Simulation summary

α-cristobalite SiO2(101) with a single-silanol density of 4.9 nm⁻², band of the bend of OH bonded to Hf and Si (mixed with the Si-O stretch of OH bonded to Si; bend of OH bonded to Si; the higher in wavenumber of 2 such; 2 modes per cell) at the reacting site before the step Hf-O-H* + HfCl4 → Hf-O-HfCl3* + HCl (earlier: HfCl4 binds at O-H and loses Cl as HCl, then H2O replaces the grafted group's Cl with OH, releasing HCl (three times)), 1.6 nm² per periodic cell
functional: r²SCAN+rVV10
remark: such values missed their lab check in r2SCAN+rVV10
harmonic wavenumber of the band's lowest mode: 998 cm-1
harmonic wavenumber of the band's highest mode: 1016 cm-1
harmonic wavenumber (as seen by a field normal to the surface): 998 cm-1
harmonic wavenumber (as seen by a field parallel to the surface): 1005 cm-1